GeSi₆C [P3m1]; r²SCAN; volume per atom: 18.0 Å³ per atom